Calculated properties

- Cu₂S₃Si in Cm: r²SCAN0 (remark: doubtful: it includes the strain energy of another functional's geometry) energy relative to the Cc order 152.7 meV/atom
- CuInSSe in C2, ordered, space group P1, 50% unlike pairs: HISS (remark: doubtful: it includes the strain energy of another functional's geometry) energy relative to the Cc order 86.94 meV/atom
- AlGaSSe2 in Cm, Cm order with 57% unlike pairs: WC (remark: doubtful: it includes the strain energy of another functional's geometry) energy relative to the Cc order -0.973 meV/atom
- HgTe₃Zn₂ in Cm, Cm configuration: DFT-HSE06 energy relative to the Cc order 6.098 meV/atom
- As₃SnZn₂ in Cm, Imm2 configuration: N12 (remark: doubtful: it includes the strain energy of another functional's geometry) energy relative to the Cc order 0.704 meV/atom
- Mg₃S₂Se in Imm2: DFT (LDA) energy relative to the Cc order 0.285 meV/atom
- Hg₃SeTe₂ in Cm, Cm configuration: DFT (LDA) (remark: doubtful: it includes the strain energy of another functional's geometry) energy relative to the Cc order 4.648 meV/atom
- GaNi₂S₃ in Cm, Cm configuration: r²SCAN-L (remark: doubtful: it includes the strain energy of another functional's geometry) energy relative to the Cc order -33.59 meV/atom